Compound & Symmetry & Functional & Theoretical density [g/cm3] & Crystal binding energy relative to isolated atoms [eV atom⁻¹] & Density of states at the Fermi level [per eV per atom] \\
\hline
tetragonal ScNbAl$_2$ & I4/mmm, tetragonal & DFT (r2SCAN) & 4.52 & 4.81 & 0.496 \\